First-principles data

With rev-vdW-DF2, we obtain for the band of the Si-O stretch of OH bonded to Ru and Si (one mode per cell) at the reacting site after the step O-H* + Ru(EtCp)(dmpd) → O-Ru(dmpd)* + EtCpH (dmpd = 2,4-dimethylpentadienyl) on α-cristobalite SiO2(101) with 4.9 single silanols per nm² (1.6 nm² cell) (remark: the product may have lower forms) an average length of the stretching bonds of 1.667 Å.